Computed values

PET-OMat-S (machine-learned potential) run on Z-phase TaCrN in P4/nmm finished: formation energy = -0.78 eV/atom
SevenNet-0+D3(BJ) (machine-learned potential) run on YInSi2O7 in C2 finished: volume = 12.6 Å³/atom
r²SCAN run on MoTeS4 in P2/m, no. 10 (remark: doubtful: it includes the strain energy of another functional's geometry) finished: energy of mixing from TeS2 and MoS2 in the R-3m structure = 7.773 meV/atom
PET-OMAD-S (machine-learned potential) run on AlNi2 in I4/mmm, no. 139 finished: lowest optical phonon at the zone centre (negative if imaginary) = 202.2 cm⁻¹
MACE-MPA-0 (machine-learned potential) run on Gd3CuAg2O6 in C2/m finished: volume = 17.3 Å³/atom
r²SCAN run on Mg3CdHg2S6 in C2/m, no. 12 (remark: doubtful: it includes the strain energy of another functional's geometry) finished: formation energy = -0.93 eV/atom
GGA-PBEsol run on TaAsO5 in P4/nmm, no. 129, -1.2% uniaxial strain along [110] finished: volume = 12.7 Å³/atom
BEEF-vdW run on Bi4Se2S in R-3m, at 1.5 GPa finished: volume = 30.5 Å³/atom
r²SCAN run on Ga5P4As in Imm2, no. 44 (remark: doubtful) finished: mean electron effective mass = 0.34 m_e
r²SCAN run on V3Mo in Cmcm, no. 63 finished: electron-phonon coupling constant λ = 0.869, electrons' mean free path at 300 K = 2.820 nm
HSE run on Pd6Au2Zn3Cd in I4mm, no. 107 finished: volume = 15.4 Å³/atom
DD-r²SCANH run on TlPF6 in R-3m, no. 166, +1.6% biaxial strain in the (0001) plane finished: calculated smallest direct gap = 9.902 eV